Simulation summary

Within r²SCAN+rVV10 shifted to the HSE06 gap, monoclinic (PH4)(HI2) [Cm, no. 8] is found to have a principal index of refraction at λ = 589 nm with vibration direction 35° from c of 1.83, a n (E ∥ b, λ = 589 nm) of 1.85 and a n (λ = 589 nm, E at 52° to a) of 2.24.
Within r²SCAN+rVV10 shifted to the HSE06 gap, monoclinic C20H10F6 [C2/c, no. 15] is found to have a long-wavelength index of refraction of 1.87, an ion-clamped dielectric constant of 3.51, an optical constant n at 589 nm of 1.99, a long-wavelength birefringence of 0.677, a birefringence at a wavelength of 589 nm of 0.821 and a ν_d of 7.9.
orthorhombic Mo3Cr3Ga2 [Pmm2, no. 25] was studied in r2SCAN meta-GGA, where its computed band gap equals 0.00 eV.
Within r2SCAN meta-GGA, tetragonal Rb3YF6 [I4/mmm, no. 139] is found to have an energy offset between the first and second valence bands of 0.00 eV.
Within r2SCAN meta-GGA, tetragonal ordered Hf0.5Zr0.5AgGe2 [P4mm, no. 99] is found to have a modulus of the zirconium nuclear quadrupole coupling e²Qq/h of 8.71 MHz, a Zr NQR frequency ν_NQR (highest line) of 2.61 MHz, a V_zz(Ag) of 1.23 ×10²¹ V/m² and a quadrupole asymmetry parameter for silver of 0.02.
orthorhombic H2SeO3 [P212121, no. 19] was studied in r²SCAN+rVV10 shifted to the HSE06 gap, where its absorption threshold for vertical transitions at α = 1 μm⁻¹ equals 6.21 eV, its computed absorption onset relative to the band gap equals 0.19 eV, its absorption threshold for vertical transitions at α = 10 μm⁻¹ equals 6.66 eV, its direct optical absorption coefficient α at λ = 589 nm equals 0.00 per μm and its ideal solar cell efficiency for a 0.5 μm thick absorber with direct absorption only equals 0.0 %.
Fr3Pu2Cl8 [P-1] was studied in r²SCAN+U, where its E_form equals -2.32 eV per atom.
Within r2SCAN meta-GGA, hexagonal Hf2CrAl3 [P63/mmc, no. 194] is found to have an Im ε_inter at ħω = 3 eV of 17 and an Im ε_inter at ħω = 5 eV of 7.7.
Within HSE06 hybrid DFT, Fe5Ti3O12 [P1] is found to have a computed E_g (direct) of 1.60 eV.
Within r2SCAN meta-GGA, LaAu8Bi3 [R3m] is found to have an Im ε_inter at ħω = 3 eV of 16 and an Im ε_inter at ħω = 5 eV of 7.4.
orthorhombic CsBiHg2S4 [I222, no. 23] was studied in r²SCAN+rVV10, where its mean atomic volume equals 31.0 Å³/atom.
Within r²SCAN+U, monoclinic MnGa2MoO6 [C2/c, no. 15] is found to have an effective mass of electrons of 6.60 m_e.